Computed values

(101) surface of α-cristobalite SiO2 with 4.9 Q³ silanols per nm², reaction O-Ta(NMe2)2(OH)2* + H2O → O-Ta(NMe2)(OH)3* + HNMe2 (co-reactant's ligand exchange; following O-H* + Ta(NMe2)5 → O-Ta(NMe2)4* + HNMe2 and then O-Ta(NMe2)4* + H2O → O-Ta(NMe2)3(OH)* + HNMe2 and then O-Ta(NMe2)3(OH)* + H2O → O-Ta(NMe2)2(OH)2* + HNMe2; the grafted Ta is bonded to one O and one OH of the surface), cell area 1.63 nm² by r²SCAN+rVV10 -> length of the new Ta-O bond in the product 1.93 Å, length of the new H-O bond in the product 0.98 Å